First-principles data

r2SCAN+rVV10 predicts that a Si atom (in C3H10NSi; bonded to N and 3 C) of reacted SiMe3(NHSiMe3) (split into C3H10NSi (on Hf) and C3H9Si (on O)) on bare (001) surface of monoclinic HfO2 (coverage 0.95 per nm²) (remark: the surface is metastable, as it has a lower form; other products may be lower) has a bond length Si-N of 1.78 Å, a shortest bond length Si-C of 1.86 Å, a longest bond length Si-C of 1.88 Å and a height above the adsorbate-free surface's top heavy atom of 2.1 Å.

r2SCAN ΔSCF on r2SCAN+rVV10 geometries gives a C atom (in C5H7O2; bonded to O and 2 C; one of 2 alike) of reacted acetylacetone (enol) (split into C5H7O2 (on Si) and H (on O)) on dehydrated amorphous SiO2 with strained, exposed Si sites and 1.4 free OH/nm² (coverage 0.69 per nm²) (remark: not checked against measurements; one small patch, and a learned potential made the glass; the surface is metastable, as it has a lower form; other products may be lower) an initial-state part of the C 1s shift (relative to C bonded to O and 2 C in gaseous Hacac, C-O 1.25 Å, C-C 1.43 to 1.50 Å) of 1.70 eV.